{"formula": "AgCu3Ga2", "sg": "P3m1", "case": "at the lattice parameters of AgCu3Al2", "xc": "DFT-HSE06", "density of states within about 0.2 eV of the Fermi level [states/eV per atom]": 0.233}
{"formula": "HfTa2S5Se", "sg": "P3m1", "xc": "HSE06+D3(BJ)", "density of states within about 0.2 eV of the Fermi level [states/eV per atom]": 0.361}
{"formula": "WVS3Se", "sg": "P3m1", "xc": "PBEsol+SOC", "density of states within about 0.2 eV of the Fermi level [states/eV per atom]": 0.375, "largest spin moment on one atom [μB]": 0.664, "largest orbital moment on one atom, in size [μB]": 0.003}
{"formula": "Zr2CSi", "sg": "P63/mmc", "xc": "PBEsol+SOC", "density of states within about 0.2 eV of the Fermi level [states/eV per atom]": 0.368}
{"formula": "FePtNi2", "sg": "P4/mmm", "xc": "DFT-HSE06", "density of states within about 0.2 eV of the Fermi level [states/eV per atom]": 0.256, "spin polarisation near the Fermi level [%]": -42.13, "shear modulus (Hill average) [GPa]": 66.85, "Young's modulus (Hill average) [GPa]": 172.0, "elastic constant C11 [GPa]": 295.0, "elastic constant C12 [GPa]": 174.3}
{"formula": "ZrSnTe", "sg": "P4/nmm", "xc": "OFR2", "remark": "doubtful", "density of states within about 0.2 eV of the Fermi level [states/eV per atom]": 0.202}
{"formula": "CdB", "sg": "R-3m", "case": "at the lattice parameters of MgB", "xc": "DFT-r2SCAN", "density of states within about 0.2 eV of the Fermi level [states/eV per atom]": 0.234, "mean Fermi velocity [10⁵ m/s]": 9.979, "Drude plasma energy (mean over directions) [eV]": 8.223, "Drude plasma energy (in the basal plane) [eV]": 8.350, "Drude plasma energy (along c) [eV]": 7.963, "resistivity times mean free path, ρλ (mean over directions) [10⁻¹⁶ Ω m²]": 9.484}
{"formula": "BaMgCu", "sg": "P4/nmm", "xc": "DFT-PBEsol", "density of states within about 0.2 eV of the Fermi level [states/eV per atom]": 0.749, "shear modulus (Hill average) [GPa]": 11.19, "Young's modulus (Hill average) [GPa]": 28.08, "elastic constant C11 [GPa]": 43.93, "elastic constant C12 [GPa]": 15.95, "elastic constant C13 [GPa]": 14.28}
{"formula": "Rh2Co3Ni", "sg": "C2/m", "case": "+2% [001] uniaxial strain", "xc": "HSE12s", "remark": "doubtful: the cell isn't fully relaxed", "density of states within about 0.2 eV of the Fermi level [states/eV per atom]": 0.275, "spin polarisation near the Fermi level [%]": -3.23, "largest spin moment on one atom [μB]": 2.543, "energy relative to the unstrained cell [meV/atom]": 5.789, "uniaxial stress, positive in tension [GPa]": 1.354}
{"formula": "CaCd3Zn", "sg": "I4mm", "xc": "AM05", "density of states within about 0.2 eV of the Fermi level [states/eV per atom]": 0.467}
{"formula": "YHf2N3", "sg": "P-3m1", "case": "+1% [0001] uniaxial strain", "xc": "mBEEF", "density of states within about 0.2 eV of the Fermi level [states/eV per atom]": 0.239, "energy relative to the unstrained cell [meV/atom]": 1.395, "uniaxial stress, positive in tension [GPa]": 3.809}
{"formula": "Ni4Au", "sg": "R-3m", "case": "under an applied pressure of 4 GPa", "xc": "DFT-r2SCAN", "density of states within about 0.2 eV of the Fermi level [states/eV per atom]": 1.117, "spin polarisation near the Fermi level [%]": -74.17, "largest spin moment on one atom [μB]": 0.842}